Measurements on Cu3As (phase not stated) find a formation enthalpy of -2.8 kcal/mol, or -0.0304 eV/atom (298 K). Calculations on cubic tricopper arsenide with DFT (r2SCAN) yield a formation energy from the elements of 0.00 eV/atom.

With r²SCAN+rVV10, we obtain for GeTa10Mo6Se31 (R3m) a formation energy from the elements of -0.81 eV/atom.